First-principles data

According to HSE06, C on Si's site near the interface of nitrided SiO2 on the polar faces of 4H-SiC (3.9 Å into the 4H-SiC from interface 2, the C face, (000-1), of 4H-SiC against nitrided SiO2, at a site bonded to 4 C) (remark: one site in one model; this method missed its lab check) has a Fermi contact term of the C1̄3 hyperfine interaction on the highest-spin-density atom, charge state +1 of 71.2 MHz.

According to HSE06, C_O with added H near the a-Al₂O₃/a-InGaZnO₄ interface (depth in a-InGaZnO₄ = 0.1 Å, relative to interface 2) (remark: one site in one model; its depth differs with its charge; this method missed its lab check) has a Fermi contact term of the C1̄3 hyperfine interaction on the highest-spin-density atom, charge state 0 of 43.3 MHz.

At the HSE06 level, an interstitial C atom close to the interface between Al₂O₃ and 4H-SiC(0001) (4H-SiC(0001) Si-face/Al₂O₃ interface 1, site 4.4 Å on the 4H-SiC side, 1 C and 2 Si bonds at charge +2 vs. 1 C and 3 Si bonds at charge -2) (remark: one site in one model; this method missed its lab check) shows a Fermi contact term of the C1̄3 hyperfine interaction on the highest-spin-density atom, charge state 0 of 20.7 MHz.

At the HSE06 level, C on O's site with added H near the interface of amorphous Al2O3 on β-Ga2O3(-201) (β-Ga₂O₃, 3.4 Å from interface 1) (remark: one site in one model; the passivant doesn't stay bonded at the defect; this method missed its lab check) shows a Fermi contact term of the C1̄3 hyperfine interaction on the highest-spin-density atom, charge state +4 of 121.4 MHz.